formula, system, theory, remark, result
free-standing (100) slab of polar orthorhombic (Pca21) ZrO2 with 6 cation layers, "polar axis c, with 2 HF taken up on each face per 26 Å² cell", r2SCAN+rVV10, not checked against measurements, "spacing between cation layers 1 and 2 (counted from the surface, mean of both faces) 2.646 Å; spacing between cation layers 2 and 3 (counted from the surface, mean of both faces) 2.636 Å; spacing between cation layers 3 and 4 (counted from the surface, mean of both faces) 2.636 Å"
a free-standing (100) film of 6 cation layers cut from brookite (Pbca) TiO2, "indexed on a 9.2 × 5.4 × 5.1 Å cell, with 1 NH3 taken up on each face per 28 Å² cell", r2SCAN+rVV10, not checked against measurements, "spacing between cation layers 1 and 2 (counted from the surface, mean of both faces) 2.306 Å; spacing between cation layers 2 and 3 (counted from the surface, mean of both faces) 2.218 Å; spacing between cation layers 3 and 4 (counted from the surface, mean of both faces) 2.345 Å"
"m-Hf0.5Zr0.5O2 (110) slab in vacuum (P21/c, 16 cation layers)", "Hf and Zr in alternate planes, bare", r2SCAN+rVV10, not checked against measurements, spacing between cation layers 1 and 2 (counted from the face with the higher vacuum level) 1.263 Å; spacing between cation layers 2 and 3 (counted from the face with the higher vacuum level) 2.262 Å; spacing between cation layers 3 and 4 (counted from the face with the higher vacuum level) 1.448 Å; spacing between cation layers 4 and 5 (counted from the face with the higher vacuum level) 2.143 Å; spacing between cation layers 5 and 6 (counted from the face with the higher vacuum level) 1.498 Å; spacing between cation layers 6 and 7 (counted from the face with the higher vacuum level) 2.118 Å
unsupported (100) nanosheet comprising 6 cationic layers of antipolar Pbca-HfO2, "indexed on a 10.0 × 5.2 × 5.0 Å cell, with 4 H2O taken up on each face per 26 Å² cell", r2SCAN+rVV10, not checked against measurements, "spacing between cation layers 1 and 2 (counted from the surface, mean of both faces) 2.295 Å; spacing between cation layers 2 and 3 (counted from the surface, mean of both faces) 2.687 Å; spacing between cation layers 3 and 4 (counted from the surface, mean of both faces) 2.302 Å"
free-standing (100) film of 2 cation layers cut from body-centred tetragonal (P42/mnm) AlN, "indexed on a 5.3 × 5.3 × 3.1 Å cell, bare", r2SCAN+rVV10, "not checked against measurements; the film left that phase as it relaxed, and what it became depends on the search", "spacing between cation layers 1 and 2 (counted from the surface, mean of both faces) 2.062 Å"
freestanding 6-cation-layer (001) slab cleaved from bulk C2/m β-Ga2O3, "indexed on a 12.2 × 3.0 × 5.8 Å cell, 2×1 cell, with 1 × (O replaced by 2 F) on each face per 37 Å² cell", r2SCAN+rVV10, not checked against measurements, "spacing between cation layers 1 and 2 (counted from the surface, mean of both faces) 2.718 Å; spacing between cation layers 2 and 3 (counted from the surface, mean of both faces) 2.933 Å; spacing between cation layers 3 and 4 (counted from the surface, mean of both faces) 2.715 Å"
a free-standing (100) film of 6 cation layers cut from θ (C2/m) Al2O3, "indexed on a 11.8 × 2.9 × 5.6 Å cell, 2×1 cell, with 2 H2O taken up on each face per 33 Å² cell", r2SCAN+rVV10, not checked against measurements, "spacing between cation layers 1 and 2 (counted from the surface, mean of both faces) 2.848 Å; spacing between cation layers 2 and 3 (counted from the surface, mean of both faces) 2.873 Å; spacing between cation layers 3 and 4 (counted from the surface, mean of both faces) 2.842 Å"